Electrons as charge carriers in cuprous thiocyanate (CuSCN) (space group P63mc) was studied in HSE06+SOC, where its Seebeck coefficient at 300 K (doping 1e+18 per cm³) equals -622 μV/K, its Seebeck coefficient at 300 K (doping 1e+19 per cm³) equals -425 μV/K, its Seebeck coefficient at 300 K (doping 1e+20 per cm³) equals -240 μV/K and its Seebeck coefficient at 300 K (doping 1e+21 per cm³) equals -84 μV/K. Sn2Y (space group Cmcm) was studied in r2SCAN, where its mean linear thermal expansion (1000 K) equals 15.1 ppm/K.